Crystal	Symmetry	Method	Result	measured
Na3Sr2F7	I4/mmm	r2SCAN shifted to the HSE06 gap	ordinary refractive index at 589 nm 1.35; refractive index n_c at 589 nm 1.34	-
KRuH2Cl8	P-1	r2SCAN+rVV10 shifted to the HSE06 gap	n (λ = 589 nm, E at 43° to c) 2.69; refractive index n at 39° from [010] (λ = 589 nm) 2.95; real part of the refractive index at 589 nm with the electric field 29° off the a axis 3.44	-
Sr4Pd4O11	Pm	r2SCAN shifted to the HSE06 gap	index of refraction at 589 nm almost perpendicular to the ab-plane 4.34; refractive index along the b axis at 589 nm 4.17; real part of the refractive index at 589 nm with the electric field 6° off the a axis 4.58	-
FrK2H3	P-3m1	r2SCAN+rVV10 shifted to the HSE06 gap	ordinary refractive index at 589 nm 1.75; refractive index n_c at 589 nm 1.76	-
CsOCN	Ima2	r2SCAN shifted to the HSE06 gap	refractive index for 589 nm light polarised parallel to the a-axis 1.51; refractive index along the b axis at 589 nm 1.66; refractive index n_c at 589 nm 1.67	-
AlSiO3(OH)	P21/c	r2SCAN shifted to the HSE06 gap	real part of the refractive index at 589 nm with the electric field 27° off the a axis 1.70; refractive index along the b axis at 589 nm 1.72; n (λ = 589 nm, E at 13° to c) 1.72	AlSiO3(OH) (pianlinite): refractive index 1.539 (at 589 nm, single value)
MnPaP2N6	C2/c	r2SCAN shifted to the HSE06 gap	real part of the refractive index at 589 nm with the electric field 16° off the a axis 2.58; refractive index along the b axis at 589 nm 2.65; n (λ = 589 nm, E at 34° to c) 2.93	-
LaCm3O4Cl4	Amm2	r2SCAN shifted to the HSE06 gap	refractive index for 589 nm light polarised parallel to the a-axis 2.05; refractive index along the b axis at 589 nm 2.05; refractive index n_c at 589 nm 2.02	-
InGaSb2	I-42d	r2SCAN+rVV10 shifted to the HSE06 gap	ordinary refractive index at 589 nm 5.21; refractive index n_c at 589 nm 4.96	-
K2YNpSe4	P2/m	r2SCAN+rVV10 shifted to the HSE06 gap	index of refraction at 589 nm almost perpendicular to the ab-plane 2.33; real part of the refractive index at 589 nm with the electric field 4° off the a axis 2.69; refractive index along the b axis at 589 nm 2.80	-
wurtzite BP	-	r2SCAN shifted to the HSE06 gap	ordinary refractive index at 589 nm 2.92; refractive index n_c at 589 nm 3.00	BP (F-43m): refractive index 3.1 (at 589 nm), refractive index 3 (at 632.8 nm, 298 K, Brewster angle)
Dy2OS2	P21/c	r2SCAN shifted to the HSE06 gap	real part of the refractive index at 589 nm with the electric field 46° off the a axis 2.42; n (λ = 589 nm, E at 36° to c) 2.50; refractive index along the b axis at 589 nm 2.50	-
C26H20MnN10O4S2	P-1	r2SCAN+rVV10 shifted to the HSE06 gap	real part of the refractive index at 589 nm with the electric field 29° off the a axis 1.53; refractive index n at 20° from [010] (λ = 589 nm) 1.95; n (λ = 589 nm, E at 5° to c) 2.11	-
Nd2CoMnO6	P21/c	r2SCAN+U shifted to the HSE06 gap	n (λ = 589 nm, E at 49° to c) 2.58; real part of the refractive index at 589 nm with the electric field 14° off the a axis 2.60; refractive index along the b axis at 589 nm 2.61	-
Mn3O2F4	C2/m	r2SCAN+U shifted to the HSE06 gap	refractive index along the b axis at 589 nm 1.70; real part of the refractive index at 589 nm with the electric field 40° off the a axis 2.29; n (λ = 589 nm, E at 20° to c) 2.66	-
RbKAg2Br4	I222	r2SCAN+rVV10 shifted to the HSE06 gap	refractive index for 589 nm light polarised parallel to the a-axis 1.99; refractive index along the b axis at 589 nm 1.99; refractive index n_c at 589 nm 1.87	-